PbSi3 [R3m] was studied in DFT-PBEsol, where its density equals 4.983 g/cm³, its mean distance to the nearest neighbour equals 2.426 Å, its lattice constant a equals 4.076 Å, its lattice constant c equals 20.25 Å and its mean distance from the Pb site to its 4 nearest neighbours equals 2.604 Å.